Q: What does rev-vdW-DF2 give for the reaction CH3C(CH2)CHC(CH2)CH2* → CH3C(CH)CHC(CH2)CH2* + H* on Ru(10-15)?
A: The C-H distance in the transition state (breaking bond) is 1.72 Å, the magnitude of the transition state's imaginary frequency (rigid slab) is 871 cm-1, the net Bader charge on the adsorbate in the transition state is -0.64 e and the zero-point correction to the forward barrier is -0.16 eV.